First-principles data

Ba2BiTaO6 (R-3) / revM11 / onset of strong absorption (10 per μm): 9.007 eV / reflectance at 589 nm: 8.914 % / refractive index at 589 nm: 1.851 / extinction coefficient at 589 nm: 0.000 / refractive index at 193 nm: 2.020 / extinction coefficient at 193 nm: 0.000
Mg2HgZnS4 (Cm), +3% biaxial strain in the (010) plane, other dimensions held / DFT (PBEsol) / onset of strong absorption (10 per μm): 2.472 eV / reflectance at 589 nm: 21.95 % / refractive index at 589 nm: 2.707 / extinction coefficient at 589 nm: 0.363 / refractive index at 193 nm: 2.227 / extinction coefficient at 193 nm: 1.444
Ga4AlP5 (I-4m2), at a pressure of 1.5 GPa / TASK / onset of strong absorption (10 per μm): 3.772 eV / reflectance at 589 nm: 24.43 % / refractive index at 589 nm: 2.955 / extinction coefficient at 589 nm: 0.000 / extinction coefficient at 193 nm: 2.906
AlBiO3 (C2/m), +2% (001) biaxial strain / hybrid DFT (HSE06) / onset of strong absorption (10 per μm): 4.430 eV / reflectance at 589 nm: 14.41 % / refractive index at 589 nm: 2.224 / extinction coefficient at 589 nm: 0.000 / refractive index at 193 nm: 2.661 / extinction coefficient at 193 nm: 1.330
Sn3PbO8 (Pm) / SCAN+rVV10 / onset of strong absorption (10 per μm): 2.612 eV / reflectance at 589 nm: 18.21 % / refractive index at 589 nm: 2.455 / extinction coefficient at 589 nm: 0.264 / refractive index at 193 nm: 1.952 / extinction coefficient at 193 nm: 0.643
Ca2CuInO3S (P4/nmm) / M06-SX / onset of strong absorption (10 per μm): 4.101 eV / reflectance at 589 nm: 14.41 % / refractive index at 589 nm: 2.224 / extinction coefficient at 589 nm: 0.000 / refractive index at 193 nm: 2.320 / extinction coefficient at 193 nm: 0.751
Sc2VAsO8 (Amm2), +2.25% (001) biaxial strain / rSCAN / onset of strong absorption (10 per μm): 4.178 eV / reflectance at 589 nm: 12.35 % / refractive index at 589 nm: 2.084 / extinction coefficient at 589 nm: 0.000 / refractive index at 193 nm: 2.072 / extinction coefficient at 193 nm: 1.038
Sr3GeO (Pnma), at a pressure of 6 GPa / SG4 (remark: doubtful) / onset of strong absorption (10 per μm): 0.589 eV / extinction coefficient at 589 nm: 2.004
ZrSnSi2O8 (I-4), +1.5% (001) biaxial strain / hybrid DFT (HSE06) / onset of strong absorption (10 per μm): 5.257 eV / reflectance at 589 nm: 10.63 % / refractive index at 589 nm: 1.967 / extinction coefficient at 589 nm: 0.000 / refractive index at 193 nm: 2.268 / extinction coefficient at 193 nm: 0.388
AlAsSiS (P3m1), +0.5% biaxial strain in the (0001) plane / LAK / onset of strong absorption (10 per μm): 3.175 eV / reflectance at 589 nm: 23.59 % / refractive index at 589 nm: 2.889 / extinction coefficient at 589 nm: 0.000 / refractive index at 193 nm: 2.439 / extinction coefficient at 193 nm: 1.800
LiCu3ZrTe4 (P-43m) / DFT (r2SCAN) / onset of strong absorption (10 per μm): 2.205 eV / reflectance at 589 nm: 34.61 % / refractive index at 589 nm: 3.840 / extinction coefficient at 589 nm: 0.251 / refractive index at 193 nm: 2.070 / extinction coefficient at 193 nm: 1.525
Ge2SiN4 (I-42d), +1% uniaxial strain along [001] / DFT (PBEsol) / onset of strong absorption (10 per μm): 4.287 eV / reflectance at 589 nm: 17.50 % / refractive index at 589 nm: 2.438 / extinction coefficient at 589 nm: 0.000 / refractive index at 193 nm: 2.819 / extinction coefficient at 193 nm: 1.090
Fr3RbBrCl3 (Amm2), fixed Fr3KBrCl3 cell / DD-r2SCANH / onset of strong absorption (10 per μm): 8.107 eV / reflectance at 589 nm: 4.542 % / refractive index at 589 nm: 1.542 / extinction coefficient at 589 nm: 0.000 / refractive index at 193 nm: 1.695 / extinction coefficient at 193 nm: 0.000
Ca3N2 (P63/mmc) / hybrid DFT (HSE06) / onset of strong absorption (10 per μm): 3.132 eV / reflectance at 589 nm: 16.35 % / refractive index at 589 nm: 2.358 / extinction coefficient at 589 nm: 0.000 / refractive index at 193 nm: 1.242 / extinction coefficient at 193 nm: 0.946
Cd3MgS3Se (Amm2) / DFT (PBEsol) / onset of strong absorption (10 per μm): 2.759 eV / reflectance at 589 nm: 20.86 % / refractive index at 589 nm: 2.659 / extinction coefficient at 589 nm: 0.225 / refractive index at 193 nm: 2.115 / extinction coefficient at 193 nm: 1.604
AgHgS (Ima2) / SCAN+rVV10 / onset of strong absorption (10 per μm): 1.927 eV / reflectance at 589 nm: 37.11 % / refractive index at 589 nm: 3.929 / extinction coefficient at 589 nm: 0.835 / refractive index at 193 nm: 1.523 / extinction coefficient at 193 nm: 1.750